[r²SCAN+rVV10] Cu3As2 (C2/m): density = 7.04 g/cm³, atomisation energy per atom = 3.66 eV atom⁻¹, DOS at EF = 0.255 per eV per atom
[r²SCAN] SrRuO5 (P4/nmm): density = 4.12 g/cm³, decomposition energy (negative if stable) = 176 meV per atom, atomisation energy per atom = 4.56 eV atom⁻¹
[r²SCAN+U+rVV10] LiCr5Si8O24 (C2): density = 3.60 g/cm³, decomposition energy (negative if stable) = 71 meV per atom
[r²SCAN+U] Ag2HfVO5 (P-3): density = 6.17 g/cm³, decomposition energy (negative if stable) = 86 meV per atom, DOS at EF = 0.04 per eV per atom
[r²SCAN+U] AuV3O6 (P21/c): density = 6.54 g/cm³, decomposition energy (negative if stable) = 68 meV per atom, DOS at EF = 0.10 per eV per atom
[r²SCAN] WRe3C2 (P-3m1): density = 18.12 g/cm³, atomisation energy per atom = 7.71 eV atom⁻¹, DOS at EF = 0.354 per eV per atom
[r²SCAN] InNbWN4 (R3): density = 5.26 g/cm³, decomposition energy (negative if stable) = 196 meV per atom, atomisation energy per atom = 5.58 eV atom⁻¹
[r²SCAN] Ti15FeC15N (R-3m): density = 5.03 g/cm³, decomposition energy (negative if stable) = 61 meV per atom, atomisation energy per atom = 6.99 eV atom⁻¹, DOS at EF = 0.19 per eV per atom
[r²SCAN+rVV10] NiHf2GeTe5 (P-3m1): density = 7.72 g/cm³, decomposition energy (negative if stable) = 20 meV per atom, atomisation energy per atom = 4.58 eV atom⁻¹, DOS at EF = 0.25 per eV per atom
[r²SCAN] ZnPdScF7 (C2221): density = 4.47 g/cm³, decomposition energy (negative if stable) = 36 meV per atom, atomisation energy per atom = 4.44 eV atom⁻¹
[r²SCAN] NiPd5Te (P4/mmm): density = 10.35 g/cm³, decomposition energy (negative if stable) = 49 meV per atom, atomisation energy per atom = 4.05 eV atom⁻¹, DOS at EF = 0.43 per eV per atom
[r²SCAN+rVV10] BCN (Cm): density = 2.33 g/cm³, atomisation energy per atom = 7.16 eV atom⁻¹; vs experiment: BCN (hexagonal): density 2.237 g/cm³ (powder, X-ray density, sample 2 of 3, X-ray diffraction)
[r²SCAN] La3Ag3Al2 (Pmmm): density = 6.52 g/cm³, decomposition energy (negative if stable) = 67 meV per atom, atomisation energy per atom = 3.78 eV atom⁻¹, DOS at EF = 0.88 per eV per atom
[r²SCAN] MgSiO3 (Cmme): density = 2.39 g/cm³, decomposition energy (negative if stable) = 67 meV per atom, atomisation energy per atom = 5.98 eV atom⁻¹; vs experiment: MgSiO3 (enstatite, Pbca): density 3.19 g/cm³ (initial density before shock)
[r²SCAN+rVV10] Ca5CAs2 (Pmc21): density = 3.01 g/cm³, decomposition energy (negative if stable) = 85 meV per atom, atomisation energy per atom = 3.97 eV atom⁻¹
[r²SCAN] Cr4ZnGaC2 (P63/mmc): density = 6.37 g/cm³, decomposition energy (negative if stable) = 41 meV per atom, atomisation energy per atom = 4.22 eV atom⁻¹, DOS at EF = 0.33 per eV per atom
[r²SCAN+rVV10] Sc2Sn2O5 (P-1): density = 4.91 g/cm³, decomposition energy (negative if stable) = 162 meV per atom, atomisation energy per atom = 5.95 eV atom⁻¹
[r²SCAN+rVV10] BiPtGaSe4 (C2/m), no spin: density = 7.64 g/cm³, atomisation energy per atom = 3.69 eV atom⁻¹
[r²SCAN] Pd7Pt6Cu19 (P4/mmm): density = 12.43 g/cm³, decomposition energy (negative if stable) = 11 meV per atom, atomisation energy per atom = 4.41 eV atom⁻¹, DOS at EF = 0.40 per eV per atom
[r²SCAN] Rh2GaAs (Pmn21): density = 9.63 g/cm³, decomposition energy (negative if stable) = 65 meV per atom, atomisation energy per atom = 4.72 eV atom⁻¹, DOS at EF = 0.39 per eV per atom
[r²SCAN] RbRa4B3N6 (Im-3m): density = 6.42 g/cm³, decomposition energy (negative if stable) = -3 meV per atom, atomisation energy per atom = 4.87 eV atom⁻¹
[r²SCAN] NbV2C2Se2 (P-3m1): density = 6.28 g/cm³, decomposition energy (negative if stable) = 155 meV per atom, atomisation energy per atom = 5.81 eV atom⁻¹, DOS at EF = 0.31 per eV per atom
[r²SCAN+U] Be4NiO5 (Pmn21): density = 3.89 g/cm³, decomposition energy (negative if stable) = 70 meV per atom
[r²SCAN+rVV10] PtSb2S4 (P21/c): density = 5.74 g/cm³, decomposition energy (negative if stable) = 12 meV per atom, atomisation energy per atom = 3.80 eV atom⁻¹